Computed values

MoLi6KO6 in No. 166
functional: r2SCAN meta-GGA
mean atomic volume: 9.8 Å^3/atom